Computed values

When Mg3 N8 W4 Zn1 (C2/m) is calculated with N12 (remark: doubtful: it includes the strain energy of another functional's geometry), the enthalpy of mixing ΔH_mix from the P63/mmc end members MgWN₂ and ZnWN₂ is -0.773 meV per atom.